First-principles data

compound & case & functional & shortest bond from adsorbate H to surface Ti [Å] & largest change in Si-Cl bond length on adsorption [Å] & largest change in Si-H bond length on adsorption [Å] \\
\hline
SiHCl3 on chlorinated rutile TiO2(110) (2.6 terminal Cl and 2.6 bridging Cl per nm²) & coverage 0.87 per nm², intact & r2SCAN+rVV10 & 2.32 & -0.020 & 0.013 \\